DFT results

Task: estimate the r2SCAN meta-GGA result for (100) cleavage through a layer of substitutional Nb on Mo sites in molybdenum (Im-3m) (2.52 Nb atoms/nm² (1 per 4 primitive surface cells), charge-neutral supercell, cleaved between atomic layers 1.58 Å apart) (remark: this method missed its lab check; may be of another magnetic state; r2SCAN probably overstates the clean faces' magnetism).
Answer: change in relaxed ideal work of fracture per Nb atom (energy at the new surface minus that in the bulk, negative if embrittling) -0.10 eV and change in relaxed work of separation ΔW_sep/W_sep,0 relative to the pure crystal -0.6 %

Q: What does r²SCAN on HSE06 geometries give for C on O's site next to interstitial H in bixbyite In2O3 (Ia-3) (charge 0, spin 1/2, about C1 symmetry, nucleus: O with 4 In at 2.15 to 2.24 Å, 2.94 Å from the atom with the most spin) (remark: this charge is never the stable one; in a test radical the isotropic part was over 25% off the all-electron value)?
A: The Fermi contact hyperfine coupling a_iso of ¹⁷O is -38.5 MHz and the ¹⁷O anisotropic HFCC A_aniso (A∥ = A_iso + 2A_aniso) is -14.8 MHz.

Task: estimate the HSE06 hybrid DFT result for C on Si's site next to interstitial Na in alpha-quartz SiO2 (P3221) (in its lowest form at each charge) (remark: the pair may not be bound; energies and stresses disagree on it; not checked against measurements).
Answer: relaxation volume for q = +2, EF at the VBM -4.2 Å3 and relaxation volume ΔV_rel of the +2 charge state, Fermi energy at the conduction band edge 29.4 Å3

Task: estimate the GGA-PBEsol result for the band of the Mo-F stretch of F bonded to Mo (the higher in wavenumber of 2 such; one mode per cell) at the reacting site before the step O-H* + O-MoF5* → (O)2MoF4* + HF (earlier: MoF6 binds at O-H and loses F as HF) on hydroxylated α-Al2O3(0001) slab bearing 15.3 bridging OH per square nanometer of surface (computational cell 1.4 nm² in area) (remark: not checked against measurements).
Answer: IR band intensity per simulation cell (electric field along the surface normal) 67 km/mol